Calculated properties

An O atom (bonded to 1 Ga and 3 Zn; 3.23 Å from the defect) at an O vacancy with one H 2.8 Å away (charge -1; as H on metal; the missing O was bonded to 3 Ga; the metals nearest to the vacant site are Ga at 1.5 Å, Ga at 1.6 Å, Ga at 2.5 Å, Zn at 3.3 Å and Zn at 3.7 Å) in amorphous gallium zinc oxide with an atomic Ga:Zn ratio of 1:2 was studied in DFT-r2SCAN (remark: not checked against measurements; a learned potential made the glass; metals trap two of the electrons, and in HSE06 such forms are almost never as stable as charge +1; without the cell's charged background, about 0.2 eV higher per unit of positive charge; with the core hole its sign may differ), where its initial-state O 1s core-level shift (CLS) from the mean O binding energy in the defect-free film equals 0.11 eV and its O 1s binding energy shift in the initial-state approximation, relative to the same atom without the defect equals -0.53 eV. Within DFT-r2SCAN, an O atom (bonded to 2 In, 1 Ga and 1 Zn; to 3 In and 1 Ga without the defect; 2.39 Å from the defect) at interstitial H (charge -1; as H on metal; nearest metals In at 1.9 Å, In at 2.2 Å, In at 2.7 Å, In at 2.8 Å and Ga at 2.9 Å) in non-crystalline In–Ga–Zn oxide with [In]:[Ga]:[Zn] = 3:2:1 (remark: not checked against measurements; a learned potential made the glass; usually not the lowest form at this charge; without the cell's charged background, about 0.2 eV higher per unit of positive charge; with the core hole its sign may differ) is found to have an initial-state O 1s core-level shift (CLS) from the mean O binding energy in the defect-free film of -0.34 eV and an O 1s binding energy shift in the initial-state approximation, relative to the same atom without the defect of -0.26 eV. An O atom (neighbours Ga at 1.85 Å (which has 4 O), Ga at 1.86 Å (4 O), Zn at 2.10 Å (3 O); 3.36 Å from the defect) at an O vacancy (charge 0; the missing O was bonded to 2 Ga and 1 Zn; nearest metals Ga at 1.6 Å, Zn at 1.7 Å, Ga at 2.8 Å, Zn at 3.0 Å and Ga at 3.2 Å) in amorphous Ga-Zn oxide (Ga:Zn = 1:1) was studied in DFT-r2SCAN (remark: not checked against measurements; a learned potential made the glass; with the core hole its sign may differ), where its initial-state O 1s core-level shift (CLS) from the mean O binding energy in the defect-free film equals -0.34 eV and its O 1s binding energy shift in the initial-state approximation, relative to the same atom without the defect equals -0.35 eV. An O atom (bonded to 3 In and 1 Ga; 3.88 Å from the defect) at interstitial H (charge -1; as a hydroxyl; nearest metals Ga at 2.7 Å, Ga at 2.7 Å, In at 2.8 Å, In at 2.8 Å and Ga at 3.2 Å) in amorphous indium gallium oxide with an atomic In:Ga ratio of 3:1 was studied in DFT-r2SCAN (remark: not checked against measurements; a learned potential made the glass; metals trap two of the electrons, and in HSE06 such forms are almost never as stable as charge +1; includes a lasting rearrangement of the glass; without the cell's charged background, about 0.2 eV higher per unit of positive charge; with the core hole its sign may differ), where its initial-state O 1s core-level shift (CLS) from the mean O binding energy in the defect-free film equals 0.79 eV and its O 1s binding energy shift in the initial-state approximation, relative to the same atom without the defect equals 0.06 eV. Within DFT-r2SCAN, an O atom (bonded to 2 In and 1 Ga; 3.66 Å from the defect) at interstitial H (charge +1; as a hydroxyl; nearest metals Ga at 2.4 Å, Ga at 2.4 Å, Ga at 3.0 Å, Ga at 3.1 Å and In at 3.4 Å) in amorphous indium gallium oxide with an atomic In:Ga ratio of 1:2 (remark: not checked against measurements; a learned potential made the glass; without the cell's charged background, about 0.2 eV higher per unit of positive charge; with the core hole its sign may differ) is found to have an initial-state O 1s core-level shift (CLS) from the mean O binding energy in the defect-free film of -0.37 eV and an O 1s binding energy shift in the initial-state approximation, relative to the same atom without the defect of 0.10 eV. Within DFT-r2SCAN, an O atom (bonded to 2 In and 2 Zn; 3.24 Å from the defect) at an O vacancy (charge 0; the missing O was bonded to 3 In; nearest metals In at 1.9 Å, In at 2.0 Å, In at 2.5 Å, Zn at 3.0 Å and Zn at 3.1 Å) in amorphous indium zinc oxide with an atomic In:Zn ratio of 2:1 (remark: not checked against measurements; a learned potential made the glass; with the core hole its sign may differ) is found to have an initial-state O 1s core-level shift (CLS) from the mean O binding energy in the defect-free film of -0.07 eV and an O 1s binding energy shift in the initial-state approximation, relative to the same atom without the defect of -0.15 eV. Within DFT-r2SCAN, an O atom (bonded to 1 In, 2 Ga and 1 Zn; 3.01 Å from the defect) at an O vacancy (charge +2; the missing O was bonded to 1 In, 1 Ga and 1 Zn; nearest metals Ga at 1.9 Å, Zn at 2.1 Å, In at 3.0 Å, In at 3.1 Å and In at 3.4 Å) in amorphous In-Ga-Zn oxide (In:Ga:Zn = 1:2:1) (remark: not checked against measurements; a learned potential made the glass; the structure isn't a minimum in HSE06; includes a lasting rearrangement of the glass; without the cell's charged background, about 0.2 eV higher per unit of positive charge; with the core hole its sign may differ) is found to have an initial-state O 1s core-level shift (CLS) from the mean O binding energy in the defect-free film of 0.71 eV and an O 1s binding energy shift in the initial-state approximation, relative to the same atom without the defect of -0.09 eV. An O atom (bonded to 3 In; 2.97 Å from the defect) at an O vacancy holding one H (charge +1; as H on metal; the missing O was bonded to 2 In and 2 Ga; nearest metals Ga at 2.1 Å, In at 2.2 Å, Ga at 2.4 Å, In at 2.9 Å and In at 3.4 Å) in amorphous indium gallium oxide with an atomic In:Ga ratio of 1:1 was studied in DFT-r2SCAN (remark: not checked against measurements; a learned potential made the glass; the structure isn't a minimum in HSE06; without the cell's charged background, about 0.2 eV higher per unit of positive charge; with the core hole its sign may differ), where its initial-state O 1s core-level shift (CLS) from the mean O binding energy in the defect-free film equals -0.09 eV and its O 1s binding energy shift in the initial-state approximation, relative to the same atom without the defect equals 0.27 eV. Within DFT-r2SCAN, an O atom (bonded to 1 In and 3 Zn; 3.37 Å from the defect) at an O vacancy (charge +2; the missing O was bonded to 4 Zn; nearest metals Zn at 1.9 Å, Zn at 2.1 Å, Zn at 2.4 Å, Zn at 2.9 Å and Zn at 2.9 Å) in amorphous indium zinc oxide with an atomic In:Zn ratio of 1:3 (remark: not checked against measurements; a learned potential made the glass; without the cell's charged background, about 0.2 eV higher per unit of positive charge; with the core hole its sign may differ) is found to have an initial-state O 1s core-level shift (CLS) from the mean O binding energy in the defect-free film of 0.24 eV and an O 1s binding energy shift in the initial-state approximation, relative to the same atom without the defect of 0.15 eV. An O atom (bonded to 2 In and 1 Zn; to 3 In and 1 Zn without the defect; 3.02 Å from the defect) at interstitial H (charge +1; as a hydroxyl; nearest metals Zn at 2.5 Å, Zn at 2.5 Å, Ga at 2.5 Å, In at 2.7 Å and In at 3.2 Å) in non-crystalline In–Ga–Zn oxide with [In]:[Ga]:[Zn] = 2:1:2 was studied in DFT-r2SCAN (remark: not checked against measurements; a learned potential made the glass; without the cell's charged background, about 0.2 eV higher per unit of positive charge; with the core hole its sign may differ), where its initial-state O 1s core-level shift (CLS) from the mean O binding energy in the defect-free film equals -0.45 eV and its O 1s binding energy shift in the initial-state approximation, relative to the same atom without the defect equals -0.01 eV. Within DFT-r2SCAN, an O atom (bonded to 4 In; 2.95 Å from the defect) at an O vacancy (charge +2; the missing O was bonded to 2 In, 1 Ga and 1 Zn; nearest metals Zn at 2.3 Å, In at 2.5 Å, In at 2.7 Å, Ga at 2.9 Å and In at 3.1 Å) in non-crystalline In–Ga–Zn oxide with [In]:[Ga]:[Zn] = 3:1:1 (remark: not checked against measurements; a learned potential made the glass; without the cell's charged background, about 0.2 eV higher per unit of positive charge; with the core hole its sign may differ) is found to have an initial-state O 1s core-level shift (CLS) from the mean O binding energy in the defect-free film of 0.70 eV and an O 1s binding energy shift in the initial-state approximation, relative to the same atom without the defect of 0.20 eV. An O atom (bonded to 2 In, 1 Ga and 1 Zn; 3.78 Å from the defect) at an O vacancy holding one H (charge -1; as H on metal; the missing O was bonded to 1 In, 2 Ga and 1 Zn; nearest metals Ga at 1.5 Å, Zn at 1.7 Å, In at 2.4 Å, Ga at 2.5 Å and Ga at 2.9 Å) in amorphous InGaZnO4 was studied in DFT-r2SCAN (remark: not checked against measurements; a learned potential made the glass; it may ionize in a larger cell; metals trap two of the electrons, and in HSE06 such forms are almost never as stable as charge +1; without the cell's charged background, about 0.2 eV higher per unit of positive charge; with the core hole its sign may differ), where its initial-state O 1s core-level shift (CLS) from the mean O binding energy in the defect-free film equals 0.10 eV and its O 1s binding energy shift in the initial-state approximation, relative to the same atom without the defect equals -0.03 eV.